Computed values

[HSE06 hybrid DFT] beta-trisilicon tetranitride, Mg-for-Si substitution, charge 0, spin 1, about Cs symmetry, nucleus: N with 2 Si at 1.73 to 1.74 Å and 1 Mg at 1.98 Å, with the most spin: l = 1 component of the spin population in the atom's PAW sphere = 0.485 electrons
[HSE06 hybrid DFT] alpha-quartz SiO2 [P3221], C on Si's site next to a vacancy of O, charge +1, spin 1/2, about C1 symmetry, nucleus: O with 1 C at 1.28 Å and 1 Si at 1.71 Å, 3.62 Å from the atom with the most spin (remark: this charge is never the stable one): l = 1 component of the spin population in the atom's PAW sphere = 0.004 electrons